| Formula | Symmetry | Theory | Interband ε_2 averaged over 800–2500 nm |
|---|---|---|---|
| Mg2Rh4Zn2B | I4/mmm | r2SCAN | 39 |